- Co(Me-amd)2 adsorbed on Co/Si-terminated CoSi(100) precovered with 3.8 I per nm², 1.56 nm² cell, Me-amd: N,N'-dimethylacetamidinate: RPBE//rev-vdW-DF2 (remark: the same calculation in rev-vdW-DF2 missed its lab check on clean surfaces; the search may have missed a lower arrangement of the layer) adsorption energy ΔE_ads (exothermic negative) -1.29 eV, weakening of adsorption relative to the clean surface (positive if weaker) 1.14 eV
- cubic O3Y2, Ge-Ge pair (Ge(Y)–Ge(Y)), defect charge -2, 6-fold Y site (Y–O 2.25–2.33 Å) and 6-fold Y site (Y–O 2.28 Å): r2SCAN meta-GGA (remark: such values missed their lab check) initial-state O 1s core-level binding energy shift relative to the pristine crystal for an atom 3.7 Å from the defect center 0.04 eV, initial-state O 1s core-level binding-energy shift relative to the perfect crystal (single atom 3.8 Å from the defect center, lower value of the 2 inequivalent sites at that distance) -1.39 eV, initial-state O 1s core-level binding energy shift relative to the pristine crystal for an atom 3.8 Å from the defect center (higher value of 2 inequivalent site types at that distance) -0.16 eV, initial-state O 1s core-level binding energy shift relative to the pristine crystal for an atom 4.3 Å from the defect center -1.05 eV
- a-InGaZnO (In:Ga:Zn = 3:1:1), O atom (bonded to 3 In and 1 Zn at 1.93 to 2.20 Å), quenched structure 6, no defects: HSE06 on r²SCAN geometries (remark: such values missed their lab check; a learned potential made the glass) electric quadrupole coupling constant C_Q of the O-17 nucleus 2.53 MHz
- diamond cubic Si (Fd-3m), As on Si's site next to interstitial Cl, net spin 1 μB at charge +1 and 0 μB at charge 0, in a metastable form at charge +1: HSE06 + one-dimensional multiphonon theory (remark: it has rearranged away from the named sites; one charge is never the lowest (negative U); such values missed their lab check badly, and real capture can be far faster) direct MPE hole capture cross section at 300 K (initial charge 0) 4.8e-15 cm², direct MPE hole capture cross section at 150 K (initial charge 0) 7e-15 cm², direct MPE hole capture cross section at 450 K (initial charge 0) 3.6e-15 cm², hole capture coefficient Cp at 300 K by direct multiphonon capture, initial charge state 0 7.5e-08 cm³/s, activation energy of the hole capture cross section near 300 K for charge state 0 -0.02 eV
- As dangling bond (backed by one As, one Ga and one In) with added O near the interface of Al2O3 on As-terminated In0.5Ga0.5As(001), top interface Al2O3/In0.5Ga0.5As(001) with As termination, no. 1, 0.9 Å on the In0.5Ga0.5As side: HSE06 hybrid DFT (remark: one site in one model; the passivant doesn't stay bonded at the defect; the defect moves or rebonds away from this site) total spin magnetisation in charge state -3 0.00 μB, minimum bond length at the O atom (O–Al bond), charge state -3 1.776 Å, Q(O) from IAO analysis, charge state -3 -0.91 e
- c-In2O3, Ti-Si pair (Ti(In)–Si(In)), charge +2, C1 symmetry, local vibrational mode: the highest of 5 found about its light atoms, mainly a stretch of O-Si: HSE06 at r²SCAN's lattice (remark: its lab check passed, but had no case like this) harmonic wavenumber ν̃ 793 cm⁻¹
- α-quartz SiO2(0001) slab carrying 9.7 geminal silanols per nm², onto which 2.8 HF per nm² were placed, one impact of a neutral 50 eV Ar atom, incident along the normal, on a line that passes 1.49 Å from H 2.4 Å above the top and 1.65 Å from O 1.6 Å above the top, slab at 0 K, at the moment of the greatest force on the projectile: r²SCAN+rVV10 on r²SCAN geometries (remark: not checked against measurements; one trajectory, not a mean) potential energy with respect to the substrate at rest and the projectile at infinite separation 17.60 eV
- HMe-amd adsorbed on Al-terminated NiAl(100), HMe-amd: N,N'-dimethylacetamidine: RPBE//rev-vdW-DF2 (remark: the same calculation in rev-vdW-DF2 missed its lab check on binding energies) harmonic ΔG_ads at 200 °C, 10 Pa -0.14 eV, harmonic ΔG_ads at 300 °C, 10 Pa 0.19 eV, harmonic ΔG_ads at 400 °C, 10 Pa 0.51 eV
- a free-standing (101) film of 6 cation layers cut from tetragonal (P42/nmc) ZrO2, indexed on a 3.6 × 3.6 × 5.2 Å cell, with 2 H2O taken up on each face, doped with 2 La for Zr and 1 O vacancy per 45 Å² cell, dopants in the middle layers: r²SCAN+rVV10 (remark: not checked against measurements) ΔE_sol(La) (hex. La2O3 in, monoclinic ZrO2 out) 0.170 eV per La
- the gas-phase dissociative electron attachment e⁻ + [MgF2]2 → MgF2⁻ + MgF2: CCSD(T)//ωB97X-D3(BJ) (remark: not checked against measurements) thermodynamic energy threshold E_thr at 0 K 1.91 eV
- ordered Hf0.5Zr0.5O2 (Pc), Si-Al pair (Si(Hf)–Al(Zr)), polar orthorhombic phase, Hf and Zr in alternate (001) planes, charge 0, spin 1/2, about C1 symmetry, nucleus: O with 1 Si at 1.79 Å, 1 Zr at 2.50 Å and 1 Hf at 2.74 Å, with the most spin: DD-PBE0 on HSE06 geometries (remark: a lower, rearranged state exists) ¹⁷O A_iso -45.4 MHz, axial component of the ¹⁷O hyperfine tensor, (A∥ − A_iso)/2 -112 MHz, ¹⁷O NQCC -10.9 MHz, spin-up minus spin-down electron count in the atom's Voronoi cell 0.716 electrons
- clean rutile TiO2(110), ordered monolayer of the thiol C12H23F3S (R-SH → RS* + H*, R = 12,12,12-trifluorododecyl, H* on a surface anion), grafting density 3.92 molecules/nm², 3 per simulation cell: BEEF-vdW on rev-vdW-DF2 geometries (remark: not checked against measurements; sensitive to the slab's thickness; not every molecule is bonded to the surface; protons moved, so the layer isn't quite the equation's product) ΔE_rxn per molecule (vs uncoated surface + gas, negative if favourable) -1.16 eV
- interstitial O atom in the vicinity of the a-HfO2/a-InGaZnO4 interface, interface 1, depth 3.8 Å (a-HfO2), coordinated by 3 Hf at charge +2 and by 1 Ga, 2 Hf, 1 In at charge -2: TASK (remark: one site in one model; one charge is only metastable; the defect moves or rebonds away from this site; the same calculation in HSE06 missed its lab check) defect level (+1/0) above EV of a-InGaZnO4 -0.13 eV
- Te_P-doped InAlP2 (P-4m2) at 3.12% site fraction, 6.8×10²⁰ Te/cm³, ordered-alloy model without spin-orbit coupling, periodic arrangement of neutral dopant atoms, undoped bulk r2SCAN cell dimensions: TASK on r²SCAN geometries (remark: not checked against measurements) shift with doping of the lowest-lying state of the split conduction band minimum (CBM) -0.235 eV, spectral weight of the lowest level formed by splitting of the conduction band edge Ec 44 %, conduction band edge shift ΔEc on doping (second-lowest split level) 0.026 eV, spectral weight of the second-lowest sublevel of the split CBM 50 %
- wurtzite Al0.67Sc0.33N(0001) thin-film capacitor with its top and bottom Mo(110) electrodes shorted together, 8 cation planes thick, ordered alloy with zigzag chains of the rarer cation, bcc Mo strained to fit the film, abrupt single-domain model, with 1/3 N removed and 1/3 O added for each outermost cation at its top interface, at the bottom electrode: RPBE on r²SCAN+rVV10 geometries (remark: the same calculation in r2SCAN+rVV10 missed its lab check; includes any change in the interface's bonding) Φn(P away from electrode) − Φn(P toward electrode) -0.40 eV
- anatase TiO2 with 1 In for Ti and 1 V for Ti in 16 formula units, lowest arrangement found, stress-free, space group P1, the ideal anatase cell's axes a ≤ b: DFT (PBEsol) (remark: not checked against measurements; includes local shifts around the defects) mean Ti polar displacement ⟨ua⟩ 0.007 Å, avg. Ti polar shift ∥ b 0.006 Å, mean polar off-centring of titanium along the c axis 0.023 Å